crystal  space group  case  functional  remark  result
reaction SiHCl3* → SiHCl2* + Cl* on Si-terminated NbSi2(10-12) precovered with 3.9 CH3O per nm²  -  simulation cell of 1.53 nm² in the surface plane  harmonic transition-state theory on r²SCAN+rVV10//rev-vdW-DF2  the same calculation in rev-vdW-DF2 missed its lab check on clean surfaces' barriers; the path may rise further; only an estimate, as no saddle converged; may be too fast, as any rise to the separated fragments isn't counted  log₁₀ of the reaction probability per gas-surface collision at 300 °C, without blocking by the layer -3.4
o-HfO2  Pca21  Sc_Hf–Sr_Hf pair, most stable geometry for each charge state  DFT (r2SCAN)  the pair may not be bound; not checked against measurements  lowest principal value of the elastic dipole tensor for q = -3, EF = E_VBM (positive = expansive) 15.8 eV; intermediate principal value of the force dipole tensor (elastic dipole, positive for dilation of the crystal) in the -3 charge state, EF at the valence band top 24.9 eV; largest principal value of the elastic dipole tensor in charge state -3 with the Fermi level at the VBM (positive for lattice expansion) 30.7 eV
product complex of the gas-phase ligand exchange Nb((CH3)3CN)(N(CH3)2)3 + Al(CH3)2Cl → Nb((CH3)3CN)(N(CH3)2)2Cl + Al(N(CH3)2)(CH3)2  -  singlet spin state  r²SCAN-D4//ωB97X-D3(BJ)  not checked against measurements  H − H(separated reactants) at 298 K -191.7 kJ/mol
bare Au(111)  -  ordered monolayer of the phosphonic acid C12H24F3O3P (R-PO(OH)2 → RPO3H* + ½ H2, R = 12,12,12-trifluorododecyl), 3.43 molecules per nm², 1 per cell  optB88-vdW on rev-vdW-DF2 geometries  this kind of calculation missed its lab check; such changes were mostly too negative; noisy by about 0.05 eV; without the herringbone reconstruction  coating-induced work function change -0.03 eV
Ir(C2H4)2(acac) on Ir(211) with 6.6 CH3 nm⁻² preadsorbed  -  1.82 nm² cell, acac: acetylacetonate  optB88-vdW//rev-vdW-DF2  the same calculation in rev-vdW-DF2 missed its lab check on clean surfaces  Ead (negative = bound) -1.02 eV
adsorbate-free RuAl(110)  -  ordered monolayer of the alcohol C12H26O (R-OH → RO* + ½ H2, R = dodecyl), surface density 5.32 molecules per nm², 2 in each cell  BEEF-vdW on rev-vdW-DF2 geometries  this kind of calculation missed its lab check; r2SCAN+rVV10's magnetism here may be an artefact; such changes were mostly too negative  coating-induced work function change -2.09 eV
non-crystalline In–Ga–Zn oxide with [In]:[Ga]:[Zn] = 2:1:3  -  In atom (bonded to 6 O; to 5 O without the defect; 3.15 Å from the defect) at interstitial H (charge -1; as H on metal; nearest metals Ga at 1.6 Å, Zn at 1.9 Å, Zn at 3.1 Å, In at 3.2 Å and In at 3.3 Å)  DFT (r2SCAN)  not checked against measurements; a learned potential made the glass; usually not the lowest form at this charge; includes a lasting rearrangement of the glass; without the cell's charged background, about 0.2 eV higher per unit of positive charge; with the core hole its sign may differ  initial-state chemical shift of the In 1s binding energy from its mean in the defect-free film -0.32 eV; initial-state indium 1s core-electron binding energy minus that of the same atom without the defect -0.39 eV
otherwise clean AlSb(110) surface  -  reaction AsH2C(CH3)3(g) + CH3* → AsHC(CH3)3* + CH4(g) (exchange with a surface group; the molecule's H atom bonds to the surface group's C atom, and the rest of the molecule stays on the surface) at a surface Al atom, H adsorbed on a neighbouring Sb atom, 1.61 nm² slab cell  rev-vdW-DF2//r²SCAN+rVV10  not checked against measurements  transition-state energy relative to the adsorbed state 1.17 eV; TS energy vs. separated reactants 0.12 eV; activation energy of the reverse reaction starting from the adsorbed products 1.12 eV
non-crystalline In–Ga–Zn oxide with [In]:[Ga]:[Zn] = 3:1:1  -  In atom (bonded to 6 O; 3.50 Å from the defect) at an O vacancy with one H 2.2 Å away (charge -1; as H on metal; the missing O was bonded to 4 In; the metals nearest to the vacant site are In at 1.8 Å, In at 2.0 Å, In at 2.4 Å, In at 2.6 Å and In at 3.7 Å)  DFT (r2SCAN)  not checked against measurements; a learned potential made the glass; it may ionize in a larger cell; metals trap two of the electrons, and in HSE06 such forms are almost never as stable as charge +1; without the cell's charged background, about 0.2 eV higher per unit of positive charge; with the core hole its sign may differ  initial-state chemical shift of the In 1s binding energy from its mean in the defect-free film -0.19 eV; initial-state indium 1s core-electron binding energy minus that of the same atom without the defect 0.00 eV
near-interfacial V_O in an amorphous ZrO2/SiO2 bilayer, both layers amorphous  -  layer: amorphous SiO2, distance from interface 2: 0.3 Å, bonded atoms: 1 Si + 2 Zr  hybrid DFT (HSE06)  one site in one model; shallow levels aren't counted; includes a wider rearrangement of the stack  preferred charge state for a Fermi level at the valence band top of amorphous ZrO2 2 e; defect charge state with the Fermi level at the conduction band edge of amorphous ZrO2 0.00 e
amorphous organosilicate dielectric (SiCOH) with a CH2 bridge fraction of 0.25 (model composition Si32C16O48H32)  -  reaction Si-O + CH3OH → Si-OCH3 + H-O of one molecule with one Si-O bond, one bond chosen as representative, 1.62 Å long, coordination 3 O + 1 C at the attacked Si and 2 Si at the leaving O, angle at that O 133°  r²SCAN+rVV10  this method missed its lab check on reaction energies; the glass is a bond-switching model  E(product) − E(empty glass) − E(free molecule) 1.03 eV
indium zinc oxide (amorphous, 1 In per 1 Zn)  -  O atom (bonded to 2 In and 2 Zn; 2.92 Å from the defect) at interstitial H (charge +1; as a hydroxyl; nearest metals Zn at 2.5 Å, Zn at 2.6 Å, Zn at 2.6 Å, In at 2.6 Å and In at 2.8 Å)  HSE06 on r²SCAN geometries  such values missed their lab check; a learned potential made the glass  ¹⁷O NMR quadrupolar coupling parameter C_Q -2.14 MHz
SiO2 (amorphous, Si:OH = 6:1, model formula Si36O75H6)  -  reaction Si-OH + HBr → Si-Br + H2O of one molecule with one Si-OH bond, scission of one typical 1.61 Å bond, first shell of attacked Si: 4 O, of departing O: 1 H + 1 Si, O-centered angle involving this bond 125°  PBE0-D3(BJ) on r²SCAN+rVV10 geometries  not checked against measurements; the glass is a bond-switching model  E(pre-reaction complex) − E(empty glass) − E(free molecule) -0.34 eV
interstitial H in amorphous In-Zn-O with an In/Zn atomic ratio of 1/2  -  mean across samples, EF at CBM, reservoir ½H2  HISS  a learned potential made the glass; the activation energy is too high, to judge by measurements  sum of the lowest formation energy and the long-range migration barrier, charge +1 0.32 eV
TiSi2  P6222  (01-12) face, C40-type, 15.3 Å-thick slab, p(1×1) relaxation, cut at a 0.44 Å gap between planes, terminations of 1 and 2 outermost Si per surface cell, on the termination with 1 Si per cell, Ti at 1.08 Å depth below the topmost atom  DFT (r2SCAN)  r2SCAN probably overstates the clean faces' magnetism  outward relaxation relative to the bulk-terminated position -0.08 Å; lateral displacement relative to the bulk-terminated position 0.12 Å; partial charge from Bader analysis 1.21 e; nearest Ti–Si separation 2.538 Å
gallium zinc oxide (amorphous, 2 Ga per 1 Zn)  -  O atom (bonded to 3 Ga; 3.21 Å from the defect) at interstitial H (charge -1; as a hydroxyl; nearest metals Ga at 2.4 Å, Ga at 2.4 Å, Ga at 2.7 Å, Zn at 2.8 Å and Ga at 3.1 Å)  HSE06 on r²SCAN geometries  such values missed their lab check; a learned potential made the glass; metals trap two of the electrons; includes a lasting rearrangement of the glass  ¹⁷O NMR quadrupolar coupling parameter C_Q 5.78 MHz
GaP  -  Te_P–H_i pair, charge +1, spin 1/2, about Cs symmetry, nucleus: Te with 4 Ga at 2.62 to 2.66 Å and 1 H at 2.64 Å, part of the defect, 5.98 Å from the atom with the most spin  PBEsol on HSE06 geometries  this charge is never the stable one  atomic spin population (Voronoi partitioning) 0.009 electrons
(01-12) CrF3 at the fivefold site  -  reaction Cr* + F* + HCl(g) → CrCl* + HF(g) at a top Cr atom (originally bonded to 5 F), lateral cell area of 1.27 nm²  rev-vdW-DF2//r²SCAN+rVV10  not checked against measurements; a state may be metastable; its electronic state is in doubt  reaction energy ΔE for taking up the ligand -0.17 eV
ZnInGaO4  R3m  Na_Zn, ordered structure, -1 charge state  PBEsol (partly with r²SCAN force constants) + T-matrix  not checked against measurements; the defect's scattering is probably a little low; a charged defect's resonance can depend on the cell's size; the change in the bonds probably reaches beyond the atoms calculated; the real, disordered material conducts heat much less well  lowest-lying phonon scattering resonance frequency, phase-shift derived, sharp or broad 4.7 THz
fluorinated wurtzite ZnO(10-10) (F coverage 11.9 nm⁻²)  -  surface O atom (bonded to 4 Zn; 1.7 Å below the adsorbate-free surface's top heavy atom) beside reacted hexafluoroacetylacetone (enol) (split into C5HF6O2 (on Zn) and H (on O)), 0.75 nm⁻² coverage  r²SCAN on r²SCAN+rVV10 geometries  the surface is metastable, as it has a lower form; other products may be lower  O Bader charge (ground state) -1.23 e; Bader charge of O with the core hole (hole charge included) -0.78 e
a free-standing (100) film of 6 cation layers cut from rutile (P42/mnm) SnO2  -  2×1 cell, with 1 × (O added as a peroxide) on each face per 30 Å² cell  r²SCAN+rVV10  not checked against measurements  surface energy per unit area (mean of both faces, relative to the crystal and free O2 at 0 K) 2.27 J m⁻²; E − E(bulk P42/mnm rutile + free O2) at 0 K 719.2 meV per cation; E_ads per O bound as peroxide (vs. bare film + O2, negative if favorable) 1.125 eV; absolute value of the vacuum-level discontinuity across the film 0.02 eV; ionisation potential shift relative to the clean slab (measured from the bulk valence band maximum, averaged over the two faces) 0.78 eV
the reaction NiCl2(g) + 2/3 NH3(g) → Ni(s) + 1/3 N2(g) + 2 HCl(g)  -  -  ωB97M(2) with measured sublimation enthalpies  the same calculation in ωB97M-V missed its lab check  ΔH_298K for the reaction -0.70 eV
amorphous Ga-Zn oxide (Ga:Zn = 5:1)  -  O atom (bonded to 3 Ga; 2.01 Å from the defect) at an O vacancy with one H 2.1 Å away (charge -1; as H on metal; the missing O was bonded to 3 Ga; the metals nearest to the vacant site are Ga at 1.5 Å, Ga at 1.6 Å, Ga at 2.1 Å, Ga at 3.2 Å and Zn at 3.3 Å)  DFT (r2SCAN)  not checked against measurements; a learned potential made the glass; metals trap two of the electrons; without the cell's charged background, about 0.2 eV higher per unit of positive charge; with the core hole its sign may differ  initial-state chemical shift of the O 1s binding energy from its mean in the defect-free film -0.45 eV; initial-state oxygen 1s core-electron binding energy minus that of the same atom without the defect 0.07 eV
(101) surface of α-cristobalite SiO2 with 4.9 Q³ silanols per nm²  -  reaction B-O-H* + TiCl4 → B-O-TiCl3* + HCl (next cycle's ligand exchange; following O-H* + BCl3 → O-BCl2* + HCl and then O-BCl2* + H2O → O-BCl(OH)* + HCl and then O-BCl(OH)* + H2O → O-B(OH)2* + HCl; the grafted B is bonded to one O of the surface), periodic cell with a 1.63 nm² cross section  rev-vdW-DF2//r²SCAN+rVV10  r2SCAN+rVV10 missed its lab check on barriers  transition-state energy above the adsorbed reactants 0.78 eV; energy of the transition state with respect to the infinitely separated reactants 0.26 eV; Ea,rev (from adsorbed products) 0.29 eV; overall energy barrier including desorption (largest rise from any state to a subsequent one) 0.82 eV